r²SCAN molecular dynamics gives the recoil ejection of Cl from the surface of initially bare monoclinic ZrO2(-111), then modified (O replaced by 2 Cl: 0.8 per nm²) (kick along the outward normal to the Cl atom, which has 2 Cl-Zr bonds to the surface and lies 0.16 Å below the highest atom, 1.33 nm² cell at 0 K) (remark: not checked against measurements) an estimated final outward KE of ejected Cl following a recoil of 6.549 eV of 0.37 eV and an estimated final outward KE of ejected Cl following a recoil of 7.969 eV of 1.87 eV. r²SCAN molecular dynamics gives the recoil ejection of Cl from the surface of NH<sub>2</sub>/NH-terminated a-Si<sub>3</sub>N<sub>4</sub>, reconstructed, then dosed with HCl at 0.9 nm⁻² (PKA: Cl with 1 Cl–Si bond to the surface, depth from topmost atom: 0.42 Å, direction: outward normal, cell: 1.16 nm², temperature: 0 K) (remark: not checked against measurements; a learned potential made the glass) an estimated final outward KE of ejected Cl following a recoil of 7.32 eV of 1.63 eV.